Computed values

SrCa2F6 (P-31m) by DFT (LDA) → shear modulus (VRH average) 23.80 GPa, Hill Young's modulus EH 63.11 GPa, second-order elastic constant C11 117.0 GPa, second-order elastic constant C12 63.42 GPa, second-order elastic constant C13 53.71 GPa
Al5P4As (I-4m2) by GFN1-xTB (tight binding) → shear modulus (VRH average) 36.15 GPa, Hill Young's modulus EH 92.35 GPa, second-order elastic constant C11 125.2 GPa, second-order elastic constant C12 28.80 GPa, second-order elastic constant C13 53.38 GPa, second-order elastic constant C33 100.7 GPa
ordered ZnSe0.25Te0.75 (Amm2) by Stillinger-Weber (force field) → shear modulus (VRH average) 26.14 GPa, Hill Young's modulus EH 69.23 GPa, ν (Hill average) 0.324, longitudinal wave speed cL in a polycrystal 4.241 km/s, speed of sound (shear waves, polycrystal) 2.163 km/s, Debye temperature derived from elastic moduli 240.9 K
CdHgZn3S3Te2 (Cm) by Stillinger-Weber (force field) → shear modulus (VRH average) 28.49 GPa, Hill Young's modulus EH 76.02 GPa, highest phonon frequency at q = 0 for the cell used in the calculation 435.3 cm-1, mixing energy relative to Cd2Zn3S3Te2 and Hg2Zn3S3Te2 in the Cm structure -1.419 meV per atom, ν (Hill average) 0.334, longitudinal wave speed cL in a polycrystal 4.470 km/s
ZrRuIrSi2 (I-4m2) by SevenNet-0 (machine-learned potential) → shear modulus (VRH average) 25.82 GPa, Hill Young's modulus EH 73.99 GPa, second-order elastic constant C11 230.0 GPa, second-order elastic constant C12 136.3 GPa, second-order elastic constant C13 160.1 GPa, second-order elastic constant C33 306.2 GPa
BaTa2Se6 (P-31m) by SevenNet-l3i5 (machine-learned potential) → shear modulus (VRH average) 8.21 GPa, Hill Young's modulus EH 22.76 GPa, second-order elastic constant C11 58.71 GPa, second-order elastic constant C12 37.50 GPa, second-order elastic constant C13 24.28 GPa, second-order elastic constant C33 33.25 GPa
SrCaZnBiAs (Cmc21) by PET-OMat-S (machine-learned potential) → shear modulus (VRH average) 25.07 GPa, Hill Young's modulus EH 61.77 GPa, highest phonon frequency at q = 0 for the cell used in the calculation 232.0 cm-1, mixing energy relative to SrCaZnAs2 and SrCaZnBi2 in the Cmc21 structure 4.551 meV per atom, ν (Hill average) 0.232, longitudinal wave speed cL in a polycrystal 3.605 km/s
NbWGe2Si2 (C2/m) by PET-MAD-S 1.6 (machine-learned potential) → shear modulus (VRH average) 147.4 GPa, Hill Young's modulus EH 340.3 GPa, ν (Hill average) 0.155, longitudinal wave speed cL in a polycrystal 6.343 km/s, speed of sound (shear waves, polycrystal) 4.054 km/s, Debye temperature derived from elastic moduli 540.7 K